When Sc4InN3 [P63/mmc, #194] is calculated with Boltzmann equation in r2SCAN, the off-diagonal share of the lattice thermal conductivity at 300 K from r2SCAN Boltzmann transport is 1.05 % and the mean phonon Γ/ω at 300 K (r2SCAN BTE) is 0.75 %. We ran Boltzmann equation in r2SCAN on RbAgHfTe3 [P21/m] and found that its off-diagonal share of the lattice thermal conductivity at 300 K from r2SCAN Boltzmann transport is 11.47 %, its highest-to-lowest directional ratio of lattice thermal conductivity κl at 300 K obtained by solving the BTE with r2SCAN force constants is 3.86, its smallest principal value of the lattice thermal conductivity tensor at 300 K from the Boltzmann transport equation with r²SCAN is 0.37 W/m·K, its mode-averaged phonon linewidth normalized by frequency at 300 K with the r2SCAN meta-GGA is 4.8 % and its mean phonon thermal conductivity at 300 K calculated with the r2SCAN functional is 0.934 W/m·K. We ran Boltzmann equation in r2SCAN on CsTlO2 [P63/mmc] and found that its off-diagonal share of the lattice thermal conductivity at 300 K from r2SCAN Boltzmann transport is 9.00 %, its highest-to-lowest directional ratio of lattice thermal conductivity κl at 300 K obtained by solving the BTE with r2SCAN force constants is 1.59, its smallest principal value of the lattice thermal conductivity tensor at 300 K from the Boltzmann transport equation with r²SCAN is 2.20 W/m·K, its mean phonon Γ/ω at 300 K (r2SCAN BTE) is 5.60 % and its mean phonon thermal conductivity at 300 K calculated with the r2SCAN functional is 3.06 W/m·K. When Sm3(BO3)S3 [P-1, #2] is calculated with Boltzmann equation in r2SCAN, the off-diagonal share of the lattice thermal conductivity at 300 K from r2SCAN Boltzmann transport is 8.14 %, the highest-to-lowest directional ratio of lattice thermal conductivity κl at 300 K obtained by solving the BTE with r2SCAN force constants is 1.42, the smallest principal value of the lattice thermal conductivity tensor at 300 K from the Boltzmann transport equation with r²SCAN is 2.65 W/m·K, the mean phonon Γ/ω at 300 K (r2SCAN BTE) is 2.15 % and the mean phonon thermal conductivity at 300 K calculated with the r2SCAN functional is 3.21 W/m·K. When half-Heusler TiPdSn is calculated with Boltzmann equation in r2SCAN, the off-diagonal share of the lattice thermal conductivity at 300 K from r2SCAN Boltzmann transport is 0.49 %, the highest-to-lowest directional ratio of lattice thermal conductivity κl at 300 K obtained by solving the BTE with r2SCAN force constants is 1.00, the κ_lat along the lowest-conductivity axis (T = 300 K, r²SCAN) is 14.5 W/m·K, the mean phonon Γ/ω at 300 K (r2SCAN BTE) is 0.57 % and the average lattice thermal conductivity at 300 K from the Boltzmann transport equation with r2SCAN is 14.55 W/m·K. When rhombohedral BaTiO3 is calculated with Boltzmann equation in r2SCAN, the off-diagonal share of the lattice thermal conductivity at 300 K from r2SCAN Boltzmann transport is 5.33 %, the highest-to-lowest directional ratio of lattice thermal conductivity κl at 300 K obtained by solving the BTE with r2SCAN force constants is 1.08, the smallest principal value of the lattice thermal conductivity tensor at 300 K from the Boltzmann transport equation with r²SCAN is 6.95 W/m·K, the mean phonon Γ/ω at 300 K (r2SCAN BTE) is 2.52 % and the mean phonon thermal conductivity at 300 K calculated with the r2SCAN functional is 7.34 W/m·K. In experiments on BaTiO3 (P4mm), the thermal conductivity is 0.048 W/(cm K), or 4.8 W/(m K) (polycrystal, 300 K). When Y2O2(O2) [C2/m, #12] is calculated with Boltzmann equation in r2SCAN, the off-diagonal share of the lattice thermal conductivity at 300 K from r2SCAN Boltzmann transport is 1.12 %, the r2SCAN anisotropy ratio (max/min) of the lattice thermal conductivity κL at 300 K is 1.21, the κ_lat along the lowest-conductivity axis (T = 300 K, r²SCAN) is 15.47 W/m·K, the mode-averaged phonon linewidth normalized by frequency at 300 K with the r2SCAN meta-GGA is 1.2 % and the average lattice thermal conductivity at 300 K from the Boltzmann transport equation with r2SCAN is 17.48 W/m·K. When Cu2BeGeS4 [I-42m, #121] is calculated with Boltzmann equation in r2SCAN, the off-diagonal share of the lattice thermal conductivity at 300 K from r2SCAN Boltzmann transport is 2.00 %, the highest-to-lowest directional ratio of lattice thermal conductivity κl at 300 K obtained by solving the BTE with r2SCAN force constants is 1.10, the smallest principal value of the lattice thermal conductivity tensor at 300 K from the Boltzmann transport equation with r²SCAN is 8.62 W/m·K, the mean phonon Γ/ω at 300 K (r2SCAN BTE) is 2.10 % and the mean phonon thermal conductivity at 300 K calculated with the r2SCAN functional is 9.2 W/m·K. We ran Boltzmann equation in r2SCAN on Cu2ZnSnTe3Se [Cm, #8] and found that its off-diagonal share of the lattice thermal conductivity at 300 K from r2SCAN Boltzmann transport is 1.25 % and its mode-averaged phonon linewidth normalized by frequency at 300 K with the r2SCAN meta-GGA is 1.5 %. We ran Boltzmann equation in r2SCAN on PbTi3O7 [P21/m, #11] and found that its off-diagonal share of the lattice thermal conductivity at 300 K from r2SCAN Boltzmann transport is 28.44 %, its highest-to-lowest directional ratio of lattice thermal conductivity κl at 300 K obtained by solving the BTE with r2SCAN force constants is 2.31, its smallest principal value of the lattice thermal conductivity tensor at 300 K from the Boltzmann transport equation with r²SCAN is 1.80 W/m·K, its mode-averaged phonon linewidth normalized by frequency at 300 K with the r2SCAN meta-GGA is 4.1 % and its mean phonon thermal conductivity at 300 K calculated with the r2SCAN functional is 2.81 W/m·K. We ran Boltzmann equation in r2SCAN on Li2BaSiTe4 [I-42m, #121] and found that its off-diagonal share of the lattice thermal conductivity at 300 K from r2SCAN Boltzmann transport is 3.71 %, its highest-to-lowest directional ratio of lattice thermal conductivity κl at 300 K obtained by solving the BTE with r2SCAN force constants is 1.31, its smallest principal value of the lattice thermal conductivity tensor at 300 K from the Boltzmann transport equation with r²SCAN is 1.62 W/m·K, its mean phonon Γ/ω at 300 K (r2SCAN BTE) is 2.49 % and its mean phonon thermal conductivity at 300 K calculated with the r2SCAN functional is 1.95 W/m·K. We ran Boltzmann equation in r2SCAN on MgGa2SiN4 [I-42m, #121] and found that its off-diagonal share of the lattice thermal conductivity at 300 K from r2SCAN Boltzmann transport is 0.16 %, its highest-to-lowest directional ratio of lattice thermal conductivity κl at 300 K obtained by solving the BTE with r2SCAN force constants is 1.10, its smallest principal value of the lattice thermal conductivity tensor at 300 K from the Boltzmann transport equation with r²SCAN is 80.96 W/m·K, its mean phonon Γ/ω at 300 K (r2SCAN BTE) is 0.37 %, its average lattice thermal conductivity at 300 K from the Boltzmann transport equation with r2SCAN is 86.31 W/m·K and its direction-averaged κL (r2SCAN, 300 K, 20 nm grains) is 11.36 W/m·K.